Simulation summary

Task: estimate the r2SCAN-L result for SnPbCs2GeTe4 [Cm, #8] (remark: doubtful: it includes the strain energy of another functional's geometry).
Answer: Cs2PbSn2Te4–Cs2PbGe2Te4 mixing energy (C2/m endmembers as reference) -3.369 meV per atom